{"formula": "ZnBeTe2", "sg": "No. 31", "case": "at 300 K", "xc": "r2SCAN+rVV10", "κL [W/m·K]": 18, "lattice contribution to thermal conductivity in the isotopically pure limit [W/m·K]": 19, "κph with boundary scattering for 100 nm grains [W/m·K]": 6.7, "lattice thermal diffusivity αL [mm²/s]": 12, "isochoric heat capacity per unit volume [MJ/(m³ K)]": 1.49, "anharmonic phonon line width in % of frequency (heat-capacity-weighted average)": 0.62}
{"formula": "PdGeO4", "sg": "No. 12", "case": "at 300 K", "xc": "r2SCAN+rVV10", "κL [W/m·K]": 61, "lattice contribution to thermal conductivity in the isotopically pure limit [W/m·K]": 65, "κph with boundary scattering for 100 nm grains [W/m·K]": 28, "lattice thermal diffusivity αL [mm²/s]": 23, "isochoric heat capacity per unit volume [MJ/(m³ K)]": 2.61, "anharmonic phonon line width in % of frequency (heat-capacity-weighted average)": 0.72}
{"formula": "Bi3FeO7", "sg": "No. 4", "case": "at 600 K", "xc": "r2SCAN+U", "a-axis phonon thermal conductivity κph [W/m·K]": 1.2, "lattice thermal conductivity κl in the b direction [W/m·K]": 1.4, "c-axis phonon thermal conductivity kph [W/m·K]": 1.1}
{"formula": "KAs4O6Br", "sg": "No. 191", "case": "at 300 K", "xc": "r2SCAN+rVV10", "a-axis phonon thermal conductivity κph [W/m·K]": 5.0, "lattice thermal conductivity κl in the b direction [W/m·K]": 5.0, "c-axis phonon thermal conductivity kph [W/m·K]": 0.65}